Simulation summary

| Compound | Symmetry | Case | Functional | Remark | Result |
|---|---|---|---|---|---|
| a-SiO2 with a surface OH coverage of 4.1 per nm² | - | reaction Ru(dmbd)(CO)3 → Ru(dmbd)(CO)2* + CO (Ru(dmbd)(CO)3 = tricarbonyl(2,3-dimethylbutadiene)ruthenium) at a full inhibitor layer of trimethoxy(propyl)silane (bound by Si(nPr)(OMe)3 + H* → SiC5H13O2* + CH4O; 2.8 per nm²), less one molecule per cell,, cell footprint 1.45 nm², gas pressure set to 10 Pa | transition-state theory on rev-vdW-DF2//r²SCAN+rVV10 | not checked against measurements; from a constrained structure, not a true saddle; one patch of a glass that a learned potential made; the products lie above the transition state; the slab has a lower form; with estimated vibrations | lg(k/s⁻¹) for the reaction starting from the adsorbed state, 250 °C -11.9 |
| bare TiN(100) surface | - | reaction [C4H4N]* + MoO2Cl2 → Cl* + [C4H4N]MoO2Cl* at a full inhibitor layer of pyrrole (bound by pyrrole → C4H4N* + ½ H2; 3.9 per nm²), 1.78 nm² supercell | rev-vdW-DF2//r²SCAN+rVV10 | not checked against measurements; other bonds change too | reaction energy to the adsorbed products, relative to the separated reactants -1.40 eV |
| otherwise H-covered Si(001)-2×1 | - | reaction Ga(C2H5)2* → GaH(C2H5)* + C2H4(g) (β-hydride elimination; the group's β H atom goes to the Ga atom that bore the alkyl) at the two atoms of one dimer (Si-Ga(C2H5)2 and Si-H), 2.36 nm² cell | HSE06-D3(BJ)//r²SCAN+rVV10 with a ωB97M-V cluster correction | not checked against measurements | energy of the separated products relative to the initial state 1.41 eV |
| a-Al2O3 with a surface OH coverage of 7.2 per nm² | - | reaction [C5H7O2]* + Mo(C6H6)2 → [C5H7O2]Mo(C6H6)* + C6H6 at a full inhibitor layer of acetylacetone (enol) (bound by Hacac + OH* → C5H7O2* + H2O; 3.6 per nm²), 1.11 nm² supercell | r²SCAN+rVV10 | not checked against measurements; a structure isn't fully relaxed; from a constrained structure, not a true saddle; one patch of a glass that a learned potential made; the slab has a lower form; the top may be a constrained point on the way into the layer; the true top may be higher | apparent activation energy relative to the separated reactants 1.32 eV |
| Br⁻ + CF2Br⁺ ion-pair channel of gas-phase CF2Br2 under electron impact | - | - | PBE0-D3(BJ)//ωB97X-D3(BJ) | not checked against measurements | 0 K thermochemical limit for the reaction 7.81 eV |
| an N vacancy near the interface of Si3N4 on the polar faces of Al0.25Ga0.75N | - | 4.0 Å into the amorphous Si3N4 from interface 2, the N face, (000-1), of Al0.25Ga0.75N against Si3N4, at a site bonded to 3 Si | HSE06 hybrid DFT | one site in one model; a metastable level; not converged with the cell's size; this method missed its lab check | Fermi level position above the Al0.25Ga0.75N VBM where the stable charge state changes between +3 and +2 2.55 eV; depth of the (+3/+2) level below the Al0.25Ga0.75N conduction band minimum 1.17 eV; ε(+3/+2) − E_VBM, a-Si3N4 1.90 eV; (+3/+2) charge transition level below the CBM of amorphous Si3N4 2.55 eV |
| a free-standing (011) film of 8 cation layers cut from polar orthorhombic (Pca21) ZrO2 | - | polar axis c, with 3 × (O added as a peroxide) on each face per 38 Å² cell | r²SCAN+rVV10 | not checked against measurements | avg. O bond length (O CN = 3, negative polar face) 2.09 angstrom; mean Bader charge qB of oxygen with 3 cation neighbours at the negatively polarised face -1.28 e; mean bond length of peroxide O bound to 1 cation (at the polarization's negative face) 2.02 Å; mean Bader charge of peroxide O bound to 1 cation (at the polarization's negative face) -0.54 e; mean bond length of peroxide O bound to 2 cations (at the polarization's negative face) 2.29 Å; mean Bader charge of peroxide O bound to 2 cations (at the polarization's negative face) -0.57 e |
| Cl replacing Si at a (110) twin boundary in NiSi (MnP-type) | - | 1.47 solute atoms/nm² | RPBE | not checked against measurements | segregation energy from the same sort of site in bulk NiSi (negative if bound) at the most stable site -0.42 eV |
| gas-phase dissociative ionization e⁻ + InCl2(NEt2) → InCl2⁺ + NEt2 + 2 e⁻ | - | - | r²SCAN-D4//ωB97X-D3(BJ) | not checked against measurements | 0 K thermochemical limit for the reaction 10.33 eV |
| amorphous phase of In-Ga-Zn-O with 1:3:6 cation stoichiometry | - | Zn atom (bonded to 4 O; to 5 O without the defect; 2.39 Å from the defect) at an O vacancy (charge +2; the missing O was bonded to 1 Ga and 3 Zn; nearest metals Zn at 2.1 Å, Zn at 2.4 Å, Ga at 2.5 Å, Ga at 2.9 Å and Zn at 3.2 Å) | HSE06 on r²SCAN geometries | such values missed their lab check; a learned potential made the glass; the structure isn't a minimum in HSE06; includes a lasting rearrangement of the glass | ⁶⁷Zn quadrupolar coupling constant C_Q 10.3 MHz |
| W | Im-3m, #229 | constant hydrostatic P = 4 GPa, tension ∥ [111], other σij relaxed, σ and ε referenced to the state under P alone | r2SCAN meta-GGA | - | lowest vibrational frequency of a small supercell strained 22.5% in tension (rigid translations removed, imaginary shown as negative) 2.32 THz |
| AlCl3 on amorphous Si3N4 (4.3 NH2 and 4.3 NH per nm²) | - | not dissociated, surface concentration 0.86E14 cm-2 | rev-vdW-DF2//r²SCAN+rVV10 | not checked against measurements; one small patch, and a learned potential made the glass; the surface is metastable, as it has a lower form | adsorption energy referenced to half a gas-phase Al2Cl6 molecule -1.71 eV |
| amorphous InGaZnO4 | - | O atom (bonded to 1 In, 1 Ga and 1 Zn; 3.56 Å from the defect) at an O vacancy (charge 0; the missing O was bonded to 1 In and 3 Zn; nearest metals Zn at 1.6 Å, In at 1.7 Å, Zn at 1.8 Å, Zn at 2.8 Å and Zn at 3.3 Å) | LAK on r²SCAN geometries | such values missed their lab check; a learned potential made the glass; includes a lasting rearrangement of the glass | electric quadrupole coupling constant C_Q of the O-17 nucleus -3.00 MHz |
| CH2C(CH2)CH2O_ads → TMM_ads + O_ads on the (10-15) face of Ru | - | tmm: trimethylenemethane | optB88-vdW//rev-vdW-DF2 | not checked against measurements | ΔE of reaction with adsorbates at infinite separation -1.20 eV |
| gas-phase reaction ZnF2 + NH3 → ZnF(NH2) + HF | - | - | ωB97M-V//PBE0-D3(BJ) in PySCF | not checked against measurements | enthalpy change of the reaction at 298 K 39.5 kJ/mol |
| Al(CH3)I2* → AlI2* + CH3* on Al-terminated θ-CuAl2(001) | - | - | harmonic transition-state theory on r²SCAN+rVV10//rev-vdW-DF2 | the same calculation in rev-vdW-DF2 missed its lab check on barriers | 200 °C forward rate constant, log10(k/s⁻¹) 6.2; 300 °C forward rate constant, log10(k/s⁻¹) 7.2; 400 °C forward rate constant, log10(k/s⁻¹) 8.0; log10 of the reverse rate constant in s⁻¹ at 300 °C, per site at unit coverages 7.9; common logarithm of the reaction probability per molecule striking the surface from the gas at 300 °C 0.0 |